Crystal  Case  Functional  Remark  ε(+1/0) − E_VBM, a-La2O3 [eV]
near-interfacial V_O in an amorphous La2O3/SiO2 bilayer, both layers amorphous  at a depth of 2.9 Å in amorphous La2O3 from interface 2, 4-fold coordinated by La  HISS  one site in one model; the glass itself may hold the carrier; includes a wider rearrangement of the stack; the carrier is trapped on other atoms nearby; not converged with the cell's size; the same calculation in HSE06 missed its lab check  4.90